crystal & space group & system & theory & remark & result \\
\hline
amorphous InGaZnO_x (In/Ga/Zn molar ratio 2/3/1) & - & In atom (bonded to 5 O; 2.70 Å from the defect) at interstitial H (charge +1; as a hydroxyl; nearest metals Zn at 2.5 Å, Ga at 2.6 Å, In at 2.6 Å, In at 2.7 Å and In at 2.7 Å) & LAK on r2SCAN geometries & such values missed their lab check, which had only other elements; a learned potential made the glass & C_Q (e²qQ/h) of ¹¹⁵In 113 MHz \\
diamond cubic silicon & Fd-3m, cubic & complex of Co in an interstitial position and a substitutional Ga dopant, charge 0, spin 1, about C3v symmetry, nucleus: Ga with 4 Si at 2.35 to 2.45 Å and 1 Co at 2.43 Å, part of the defect, 2.43 Å from the atom with the most spin & PBEsol on HSE06 geometries & - & spin density integrated over the atom's Voronoi cell 0.100 electrons \\
hydroxylated α-cristobalite SiO2(101) surface with a single-silanol density of 4.9 OH/nm² & - & etch step (*NH)2(*O)SiF + HF(g) + NH3(g) → (*NH)(*O)SiF2···*NH2 + NH3(g) (HF adding across the Si-N back bond, with NH3 as the proton's relay; NH in place of two of the site's O neighbours), lateral cell area of 1.63 nm² & ωB97M-V//r2SCAN+rVV10 & not checked against measurements; a proton is already shared or passed in the adsorbed state & total adsorption energy of both molecules before reaction, negative if bound -1.30 eV \\
gas-phase oxygen transfer Rh(hfac)(CO) + N2O → RhO(hfac)(CO) + N2 & - & hfac: hexafluoroacetylacetonate & ωB97M-V//ωB97X-D3(BJ) & this method missed its lab check on activation energies; a far lower saddle may exist & singlet TS enthalpy relative to isolated reactants (T = 298 K) 54.3 kJ mol⁻¹ \\
Ga-Zn-O in the amorphous phase (Ga:Zn at. ratio 1:5) & - & Ga atom (bonded to 4 O at 1.81 to 1.90 Å), quenched, defect-free, sample ID 7 & LAK on r2SCAN geometries & such values missed their lab check; a learned potential made the glass & ⁷¹Ga C_Q -9.7 MHz \\
wurtzite AlN & P63mc & B on Al's site next to interstitial H, net spin 1 μB at charge 0 and 0 μB at charge -1, in a metastable form at charge 0 & DD-r2SCAN & one charge is never the lowest (negative U); such barriers missed their lab check, and real ones can be far lower & Marcus activation energy for hole capture by the defect in charge state -1 0.70 eV \\
HfSiO4 & I41/amd & Co on Hf's site, charge 0, spin 5/2, about Cs symmetry & hybrid DFT (HSE06) & - & sum of Co atomic spin populations 3.25 electrons; sum of Hf atomic spin populations -0.01 electrons; sum of O atomic spin populations 1.75 electrons; sum of Si atomic spin populations 0.01 electrons \\
amorphous InGaZnO_x (In/Ga/Zn molar ratio 3/1/2) & - & O atom (bonded to 3 In and 1 Zn; 2.99 Å from the defect) at an O vacancy holding one H (charge -1; as H on metal; the missing O was bonded to 3 In; nearest metals In at 1.9 Å, In at 2.2 Å, In at 2.2 Å, Zn at 3.5 Å and Zn at 3.5 Å) & HSE06 on r2SCAN geometries & such values missed their lab check; a learned potential made the glass; it may ionize in a larger cell; metals trap two of the electrons, and in HSE06 such forms are almost never as stable as charge +1; includes a lasting rearrangement of the glass & C_Q (e²qQ/h) of ¹⁷O -3.47 MHz \\
V_O in a-Sn-Zn-O (Sn:Zn = 1:1) & - & averaged over 10 sites with 2 Sn and 1 Zn around the O site & hybrid DFT (HSE06) & a learned potential made the glass; not checked against measurements; the RPA puts such levels lower in energy; some of its traps are shallow in r2SCAN, and may ionise in a larger cell & (+2/0) charge transition level below the conduction band minimum, after any downhill hop in each charge state -0.15 eV \\
m-hafnia & - & complex of Ta incorporated on the Hf sublattice and In incorporated on the Hf sublattice, charge +1, spin 1/2, about C1 symmetry, nucleus: O with 1 Ta at 2.03 Å, 1 Hf at 2.04 Å and 1 In at 2.11 Å, 2.81 Å from the atom with the most spin & hybrid DFT (HSE06) & - & Fermi contact hyperfine coupling a_iso of ¹⁷O -2.95 MHz; axial component of the ¹⁷O hyperfine tensor, (A∥ − A_iso)/2 -3.04 MHz; quadrupolar coupling constant χ of oxygen-17 1.71 MHz; asymmetry parameter η 0.86; spin density integrated over the atom's Voronoi cell 0.015 electrons; p-orbital spin population in the atom's PAW sphere 0.014 electrons \\
interstitial hydrogen in amorphous indium silicon oxide (In:Si = 14:1) & - & sample #1, 152 atoms & DD-PBE0 + transition-state theory with r2SCAN prefactors & a learned potential made the glass; the activation energy is too high, to judge by measurements on In-Ga-Zn oxides & log₁₀ Dq (cm² s⁻¹), q = +1, at 100 °C -18.4; log₁₀ Dq (cm² s⁻¹), q = +1, at 200 °C -14.8; log₁₀ Dq (cm² s⁻¹), q = +1, at 300 °C -12.5; log₁₀ Dq (cm² s⁻¹), q = +1, at 400 °C -10.9 \\
gaseous TiPh(OMe)3 & - & name: trimethoxo(phenyl)titanium & ωB97X-D3(BJ) & - & q_Hirshfeld(Ti) 0.61 e; Hirshfeld charge on the C6H5 group -0.17 e; net Hirshfeld charge per methoxo group -0.15 e \\